PBEsol on HSE06 geometries predicts that an O-site vacancy (VO) in cassiterite (SnO2) (charge +1, spin 1/2, about C2v symmetry, nucleus: Sn with 5 O at 1.98 to 2.04 Å, 3.98 Å from the atom with the most spin) (remark: the isotropic part lacks core polarization) has an isotropic ¹¹⁹Sn hyperfine coupling constant A_iso of -1085 MHz and an A_dip(¹¹⁹Sn) (A∥ = A_iso + 2A_dip) of -21.6 MHz.